DFT results

tetragonal Ge1 Mo1 Si1 (110) (space group I4mm, No. 107), film thickness 11.6 Å | WC | work function φ: 4.28 eV
anatase hafnium oxide (001), film thickness 7.8 Å | HSE06@PBE | electron affinity χ: 1.62 eV; vs experiment: HfO2 (phase not stated): electron affinity 2.5 eV
epsilon-Ag3Sn (100) (space group Pmmn, No. 59), film thickness 7.2 Å | DFT-PBEsol (remark: doubtful: the k-mesh, or the interpolation on it, may be too coarse) | mean density of states in a window of roughly ±0.2 eV centred on EF: 0.306 states/eV per atom
monoclinic ordered MoS1.5Se0.5 (space group Cm, No. 8), 2D sheet, 2 monolayers | PBE+D3(BJ) (remark: doubtful) | electron affinity χ: 4.60 eV
monoclinic Ca8 Cl15 S1 (space group Cm, No. 8), widely separated impurity pair | MACE-MPA-0 (machine-learned potential) (remark: doubtful: it includes the strain energy of another functional's geometry) | energy change ΔE on forming the pair from isolated defects: 0.691 eV
Pt3Se4S2 (space group R3), neutral S-on-Se antisite (site 1 of 2), 36-atom cell | DFT-PBE | mean density of states in a window of roughly ±0.4 eV centred on EF: 0.202 states/eV per atom
Pt2GeSi (space group Pmn21), (100) surface, 7.3 Å film | PW91 | work function φ: 4.75 eV
hexagonal Co1 Rh1 (11-20) (space group P-6m2, No. 187), film thickness 6.6 Å | DFT-PBE | work function φ: 4.40 eV
monoclinic Al5 As5 Ga1 P1 (space group Pm, No. 6) | vdW-DF-C09 | hole effective mass mh* harmonically averaged over directions: 0.220 mₑ
hcp iron (11-20) (space group P6_3/mmc, No. 194), film thickness 6.1 Å | DFT-PBEsol (remark: doubtful) | work function φ: 4.54 eV; vs experiment: Fe (β, bcc, Im-3m): work function 4.48 eV (below about 910 C transition, thermionic)
orthorhombic ordered Hf0.5Zr0.5O2 (100) (space group Pmmn, No. 59), film thickness 5.4 Å | DFT-PBE (remark: doubtful: it includes the strain energy of another functional's geometry) | specific surface energy: 1.68 J m⁻²
monoclinic Ge2 O6 Ti1 (001) (space group C2, No. 5), film thickness 11.7 Å | DFT-HSE06 | calculated smallest direct gap: 5.858 eV
monoclinic Al7 As4 Ga1 Sb4 (space group Cm, No. 8), Sn_Sb defect (site 4 of 4), x_Sn = 12.5% | DFT-r2SCAN | a-axis length: 27.66 angstrom | cell parameter along the b axis: 4.146 angstrom | c: 7.296 angstrom | mean dopant–neighbour distance over the 4 closest atoms: 2.627 angstrom | relative variation of the volume per atom: -0.011 %
rock-salt TaC (space group Fm-3m) | DFT-PBE (remark: doubtful: it includes the strain energy of another functional's geometry) | formation enthalpy: -0.64 eV atom⁻¹; vs experiment: formation enthalpy -146.5 kJ/mol (298 K)
In3TeSeS (space group Cm), sheet, 1 layer | r2SCAN+D3(BJ)-ATM (remark: doubtful) | electron affinity χ: 4.12 eV
monoclinic C1 Hf2 N4 Ta3 (space group Cm, No. 8) | DFT-PBE | atomic volume: 11.4 A^3/atom
β-mercury sulfide (110), film thickness 14.6 Å | DFT-HSE06 | electron affinity χ: 4.89 eV
cubic Cs (cesium) (space group Im-3m, No. 229) | DFT-PBEsol | mean density of states in a window of roughly ±0.4 eV centred on EF: 1.183 states/eV per atom | Hill-averaged shear modulus GH: 0.72 GPa | Young's modulus E in the Hill approximation: 1.95 GPa | C11: 2.36 GPa | C12: 1.97 GPa | C44: 1.59 GPa; vs experiment: shear modulus 0.65 GPa (bcc), Young's modulus 1.7 GPa (bcc, 300 K, annealed), C11 2.47 GPa (bcc, single crystal, 78 K), C12 2.06 GPa (cubic, single crystal, 78 K), C44 1.48 GPa (bcc, single crystal, 78 K)
monoclinic B2 Fe1 Ni1 (space group P2_1/m, No. 11) | DFT-PBEsol | mean density of states in a window of roughly ±0.2 eV centred on EF: 0.400 states/eV per atom
monoclinic Ge3 N8 Si2 Sn1 (space group Pm, No. 6), C_N defect (site 1 of 8), x_C = 12.5% | DFT-r2SCAN | a-axis length: 8.010 angstrom | cell parameter along the b axis: 3.047 angstrom | c: 8.226 angstrom | mean dopant–neighbour distance over the 3 closest atoms: 1.960 angstrom | relative variation of the volume per atom: 1.810 %
Ge2Si (space group P3m1), neutral Si vacancy (site 1 of 2), 24-atom cell, Ge-rich | DFT-PBE | defect formation enthalpy ΔHf: 2.23 eV
orthorhombic Ge1 O4 Ti1 (010) (space group Cmmm, No. 65), film thickness 13.0 Å | BLYP | electron affinity χ: 6.10 eV
S3 Se3 Sn2 Ta1, I_S defect (site 1 of 3) in a sheet, 1-in-9 replacement | DFT-PBEsol (remark: doubtful: it includes the strain energy of another functional's geometry) | ΔE_sub: -0.06 eV
monoclinic Cd1 Mg1 S2 Se2 Zn2 (space group P2, No. 3) | PBE+D3(BJ) | calculated electronic band gap: 1.63 eV
trigonal Mn2 Te3 Zn1 (space group P-3m1, No. 164), Zn_Te⁰ defect (next to 6 Mn), 24-atom supercell | DFT-PBEsol | average outward relaxation of the first-neighbor shell around the defect: -0.160 angstrom | maximum displacement of a host atom from its unrelaxed position: 0.160 angstrom
monoclinic TiSiO4 (titanium orthosilicate) (space group C2, No. 5), Ga_Si defect, 1-in-6 replacement | PBEsol+U (remark: doubtful) | net spin magnetisation per cell: 0.975 Bohr magnetons
orthorhombic ordered Si0.5Ge0.5 (space group Imm2, No. 44) | PBE0@PBE | calculated maximum gap around the Fermi energy: 1.567 eV | calculated electronic gap between occupied and empty levels: 1.567 eV; vs experiment: Si0.5Ge0.5 (alloy, amorphous): optical gap 1.45 eV (film, hydrogenated a-Si,Ge:H, about 50 at.% Ge, glow discharge, Tauc plot)
monoclinic Pt1 S1 Se1 (space group P2_1/m, No. 11) | PET-OMat-S (machine-learned potential) (remark: doubtful: it includes the strain energy of another functional's geometry) | formation enthalpy: -0.35 eV atom⁻¹
Hf1 Se6 Sn1 Zr1, Hf_Zr⁰ defect in a sheet, supercell size: 36 atoms, reference: pure elements | DFT-r2SCAN (remark: doubtful: it includes the strain energy of another functional's geometry) | defect formation enthalpy ΔHf: 0.04 eV
Ti3Al (space group P63/mmc), (0001) surface, 4.6 Å film | DFT-PBE | work function φ: 4.28 eV
VNbC2 (space group P4/mmm) | DFT-PBE | a-axis length: 3.078 angstrom | c: 4.334 angstrom | theoretical density: 6.788 g/cm^3 | average distance from each atom to its closest neighbor: 2.167 angstrom | shortest nearest-neighbor distance: 2.167 angstrom
tetragonal ordered Ge0.5Si0.5O2 (110) (space group I4_1md, No. 109), film thickness 8.6 Å | DFT-PBEsol | specific surface energy: 1.10 J m⁻²